monoclinic Sn3O4 (P21/c, monoclinic), interstitial H atom (H_i) by the study of a defect in DD-RSH-CAM (with r²SCAN+rVV10's lattice and size correction) -> DD-RSH-CAM acceptor transition level of the defect relative to the valence band maximum 2.43 eV, distance of the deepest charge transition level from the closer band edge, calculated with DD-RSH-CAM 0.48 eV, DD-RSH-CAM donor ionization energy of interstitial hydrogen (level below EC) 0.48 eV, ΔE_form(H_i, q = +1, EF = E_VBM) from DD-RSH-CAM with a H2(g) reservoir -0.76 eV
orthorhombic SnO (Pmn21, orthorhombic), H-for-Sn substitution (H_Sn) by the study of a defect in DD-RSH-CAM (with r²SCAN+rVV10's lattice and size correction) -> DD-RSH-CAM acceptor transition level of the defect relative to the valence band maximum 0.42 eV, distance of the deepest charge transition level from the closer band edge, calculated with DD-RSH-CAM 0.42 eV
8H-SiC (P63mc), Al on Si's site by the study of a defect in DD-RSH-CAM (in r²SCAN's lattice) -> DD-RSH-CAM acceptor transition level of the defect relative to the valence band maximum 0.73 eV, distance of the deepest charge transition level from the closer band edge, calculated with DD-RSH-CAM 0.73 eV
monoclinic Ca3Ga2N4 (C2/c, monoclinic), interstitial H atom (H_i) by the study of a defect in DD-RSH-CAM (on r²SCAN+rVV10's structures) -> DD-RSH-CAM acceptor transition level of the defect relative to the valence band maximum 2.45 eV, distance of the deepest charge transition level from the closer band edge, calculated with DD-RSH-CAM 1.14 eV, DD-RSH-CAM donor ionization energy of interstitial hydrogen (level below EC) 1.14 eV
anti-CdCl2-type Cs2O, interstitial H atom (H_i) by the study of a defect in DD-RSH-CAM (with r²SCAN+rVV10's lattice and size correction) -> DD-RSH-CAM acceptor transition level of the defect relative to the valence band maximum 3.22 eV, distance of the deepest charge transition level from the closer band edge, calculated with DD-RSH-CAM 0.17 eV, DD-RSH-CAM donor ionization energy of interstitial hydrogen (level below EC) 0.17 eV, ΔE_form(H_i, q = +1, EF = E_VBM) from DD-RSH-CAM with a H2(g) reservoir -2.82 eV
trigonal CdAs2O6 (P-31m, trigonal), Ge-for-As substitution (Ge_As) by the study of a defect in DD-RSH-CAM (on r²SCAN+rVV10's structures) -> DD-RSH-CAM acceptor transition level of the defect relative to the valence band maximum 2.21 eV, distance of the deepest charge transition level from the closer band edge, calculated with DD-RSH-CAM 2.21 eV
tetragonal Cs2HgO2 (I4/mmm, tetragonal), interstitial H atom (H_i) by the study of a defect in DD-RSH-CAM (on r²SCAN's structures) -> DD-RSH-CAM acceptor transition level of the defect relative to the valence band maximum 3.84 eV, distance of the deepest charge transition level from the closer band edge, calculated with DD-RSH-CAM 1.69 eV, DD-RSH-CAM donor ionization energy of interstitial hydrogen (level below EC) 1.69 eV
Y2Si3O3N4 (P-421m), interstitial H by the study of a defect in DD-RSH-CAM (with r²SCAN+rVV10's lattice and size correction) -> DD-RSH-CAM acceptor transition level of the defect relative to the valence band maximum 3.33 eV, distance of the deepest charge transition level from the closer band edge, calculated with DD-RSH-CAM 1.70 eV, DD-RSH-CAM donor ionization energy of interstitial hydrogen (level below EC) 1.70 eV, ΔE_form(H_i, q = +1, EF = E_VBM) from DD-RSH-CAM with a H2(g) reservoir -1.86 eV